DFT results

r²SCAN+rVV10 gives orthorhombic AgScSnSe3 (space group Pnma) a mean Bader basin volume (Ag) of 21.1 Å³, a mean Bader basin volume (Sc) of 11.4 Å³, a mean Bader basin volume (Sn) of 24.6 Å³ and a mean Bader basin volume (Se) of 30.1 Å³.

r²SCAN+rVV10 gives monoclinic Y5SbTe5 (space group C2/m) a mean Bader basin volume (Y) of 16.7 Å³, a mean Bader basin volume (Sb) of 41.9 Å³ and a mean Bader basin volume (Te) of 43.8 Å³.

r²SCAN+U gives CaV2O4 (space group P21/c) a mean Bader basin volume (Ca) of 10.7 Å³, a mean Bader basin volume (V) of 8.0 Å³ and a mean Bader basin volume (O) of 11.9 Å³.

r²SCAN predicts that monoclinic HgCd5O6 (space group C2/m) has a mean Bader basin volume (Hg) of 17.2 Å³, a mean Bader basin volume (Cd) of 13.9 Å³ and a mean Bader basin volume (O) of 12.0 Å³.

r²SCAN predicts that orthorhombic ZrPt2Cu (space group Pmmn) has a mean Bader basin volume (Zr) of 11.9 Å³, a mean Bader basin volume (Pt) of 19.5 Å³ and a mean Bader basin volume (Cu) of 12.0 Å³.

r²SCAN predicts that tetragonal Ru3GaGe2 (space group P4/mmm) has a mean Bader basin volume (Ru) of 15.5 Å³, a mean Bader basin volume (Ga) of 11.0 Å³ and a mean Bader basin volume (Ge) of 11.9 Å³.

r²SCAN+rVV10 predicts that tetragonal RaSnF4 (space group P4/nmm) has a mean Bader basin volume (Ra) of 26.0 Å³, a mean Bader basin volume (Sn) of 22.6 Å³ and a mean Bader basin volume (F) of 14.1 Å³.

r²SCAN gives tetragonal KNaMoO2F4 (space group P4/nmm) a mean Bader basin volume (K) of 18.3 Å³, a mean Bader basin volume (Na) of 8.4 Å³, a mean Bader basin volume (Mo) of 8.4 Å³, a mean Bader basin volume (O) of 17.9 Å³ and a mean Bader basin volume (F) of 15.6 Å³.

r²SCAN gives tetragonal Y2Ni4CuAs3 (space group P-4m2) a mean Bader basin volume (Y) of 14.7 Å³, a mean Bader basin volume (Ni) of 13.3 Å³, a mean Bader basin volume (Cu) of 13.6 Å³ and a mean Bader basin volume (As) of 19.1 Å³.

r²SCAN+U gives monoclinic Zn2CoF6 (space group C2/c) a mean Bader basin volume (Zn) of 8.7 Å³, a mean Bader basin volume (Co) of 9.5 Å³ and a mean Bader basin volume (F) of 12.7 Å³.

r²SCAN gives tetragonal EuRhGe3 (space group I4mm) a mean Bader basin volume (Eu) of 19.4 Å³, a mean Bader basin volume (Rh) of 20.6 Å³ and a mean Bader basin volume (Ge) of 19.2 Å³.

r²SCAN gives orthorhombic CaAgSn2 (space group Cmcm) a mean Bader basin volume (Ca) of 16.4 Å³, a mean Bader basin volume (Ag) of 25.5 Å³ and a mean Bader basin volume (Sn) of 32.0 Å³.